First-principles data

The lithium interstitial in BaSr₃Ti₄O₁₂ [#107] was studied in a hydrogen-like model (on r²SCAN's band mass) (remark: a hydrogen-like estimate), where its donor energy level below the bottom of the conduction band equals 0.00 eV and its trap depth of the deepest defect level, relative to the nearest band edge equals 0.00 eV.

Within r²SCAN+rVV10, against HSE06's band edges, a vacancy on the selenium sublattice in Rb₂PdSe₂ [#71] is found to have a donor energy level below the bottom of the conduction band of 1.24 eV and a trap depth of the deepest defect level, relative to the nearest band edge of 0.59 eV.

Within r²SCAN, against HSE06's band edges, a vanadium substitutional on tin in K2NiF4-type Ba₂SnO₄ is found to have a donor energy level below the bottom of the conduction band of 1.89 eV, an acceptor CTL w.r.t. VBM of 3.52 eV and a trap depth of the deepest defect level, relative to the nearest band edge of 1.89 eV.

An aluminum substitutional on molybdenum in Zn₂Mo₃O₈ [#186] was studied in r²SCAN, against HSE06's band edges, where its donor energy level below the bottom of the conduction band equals 1.79 eV, its acceptor CTL w.r.t. VBM equals 1.96 eV, its trap depth of the deepest defect level, relative to the nearest band edge equals 1.13 eV, its photon energy ħω_max at the maximum of the defect emission band equals 1.31 eV and its classical capture barrier equals 0.67 eV.